Computed values

Calculations on CaZnGa3 [I-4m2] with HSE12 yield a softest optical mode frequency at q = 0 (negative if unstable) of 70.14 1/cm. Calculations on CsRbSn2O3 [R-3m] with DFT (r2SCAN) yield a softest optical mode frequency at q = 0 (negative if unstable) of 49.17 1/cm, a mean high-frequency relative permittivity of 4.330 and a n∞ (orientational average) of 2.081.